{"formula": "(010)-oriented Pb₂Cd₂S₃Te surface", "sg": "#8", "case": "4.1 Å thick", "xc": "hybrid DFT (HSE06)", "remark": "doubtful: the cells may differ in a second way, such as a distortion that only some of them made, so their differences needn't come from the stated change", "computed smallest direct gap [eV]": 3.206}
{"formula": "CsCo2P2", "sg": "I4/mmm", "case": "(101) surface, 14.1 Å film", "xc": "DFT (LDA)", "net moment [μB/atom]": 0.0}
{"formula": "(112̄0)-oriented CsLaTe₂ surface", "sg": "#166", "case": "7.0 Å thick", "xc": "hybrid DFT (HSE06)", "computed band gap [eV]": 1.8}
{"formula": "TaSn", "case": "(001) surface slab, slab thickness of about 11 Å", "xc": "hybrid DFT (HSE06)", "work function [eV]": 4.1}